DFT results

Task: estimate the r²SCAN result for Ga2MnRhRu2 [#12] (remark: not the ground state).
Answer: formation energy per atom -0.45 eV/atom

Q: What does PET-OMat-S (machine-learned potential) give for VCo4Al5 [P4/mmm]?
A: The formation energy per atom is -0.52 eV/atom.

Q: What does GGA-PBEsol give for Ag3Au2 [#12]?
A: The formation energy per atom is -0.05 eV/atom.

Task: estimate the HSE result for Ca3Pd2Sn3 [#12] (remark: doubtful: it includes the strain energy of another functional's geometry).
Answer: formation energy per atom -0.77 eV/atom